According to GGA-PBEsol, the (010) surface of M'-YTaO4 (space group P2/c) (11.1 Å film) has an ionization potential (IP) of 7.58 eV.